Ca2Zn5In (Cmcm) was studied in r²SCAN, where its R(450 nm) equals 55 %, its R(550 nm) equals 67 %, its R(633 nm) equals 69 % and its R(650 nm) equals 70 %. RhPb2 (I4/mcm) was studied in r²SCAN, where its R(450 nm) equals 58 %, its R(550 nm) equals 59 %, its R(633 nm) equals 63 % and its R(650 nm) equals 63 %. Within r²SCAN, SrAu4ZnIn (I-4m2) is found to have a R(450 nm) of 64 %, a R(550 nm) of 69 %, a R(633 nm) of 68 % and a R(650 nm) of 68 %. Within r²SCAN, Zr3N (R-3c) is found to have a R(450 nm) of 48 %, a R(550 nm) of 53 %, a R(633 nm) of 55 % and a R(650 nm) of 54 %. Within r²SCAN, Hf2N (Pnnm) is found to have a R(450 nm) of 39 %, a R(550 nm) of 40 %, a R(633 nm) of 47 % and a R(650 nm) of 48 %. Within r²SCAN, ordered Pt2Sn0.5Si0.5 (R-3m) is found to have a R(450 nm) of 55 %, a R(550 nm) of 59 %, a R(633 nm) of 64 % and a R(650 nm) of 65 %. Within r²SCAN, LaAu6Al3 (P1) is found to have a R(450 nm) of 55 %, a R(550 nm) of 59 %, a R(633 nm) of 63 % and a R(650 nm) of 64 %. BaOs2P2 (I4/mmm) was studied in r²SCAN, where its R(450 nm) equals 37 %, its R(550 nm) equals 34 %, its R(633 nm) equals 48 % and its R(650 nm) equals 50 %. Within r²SCAN+rVV10, TiH2Se2 (C2/m) is found to have a R(450 nm) of 23 %, a R(550 nm) of 22 %, a R(633 nm) of 39 % and a R(650 nm) of 42 %. Mg6IrPd2 (P-3m1) was studied in r²SCAN, where its R(450 nm) equals 59 %, its R(550 nm) equals 65 %, its R(633 nm) equals 65 % and its R(650 nm) equals 65 %. La2Ga4Al3 (Cmce) was studied in r²SCAN, where its R(450 nm) equals 64 %, its R(550 nm) equals 66 %, its R(633 nm) equals 64 % and its R(650 nm) equals 65 %. VB3 (Amm2) was studied in r²SCAN, where its R(450 nm) equals 48 %, its R(550 nm) equals 52 %, its R(633 nm) equals 52 % and its R(650 nm) equals 52 %. Within r²SCAN, Ca3Pt8Ge (R3m) is found to have a R(450 nm) of 54 %, a R(550 nm) of 56 %, a R(633 nm) of 57 % and a R(650 nm) of 57 %. Within r²SCAN, Rh5IrPt4 (P4/mmm) is found to have a R(450 nm) of 75 %, a R(550 nm) of 79 %, a R(633 nm) of 80 % and a R(650 nm) of 80 %. CuAu4Al2 (R-3m) was studied in r²SCAN, where its R(450 nm) equals 61 %, its R(550 nm) equals 66 %, its R(633 nm) equals 81 % and its R(650 nm) equals 82 %. MgAgIn14 (P4/mmm) was studied in r²SCAN, where its R(450 nm) equals 90 %, its R(550 nm) equals 90 %, its R(633 nm) equals 90 % and its R(650 nm) equals 90 %.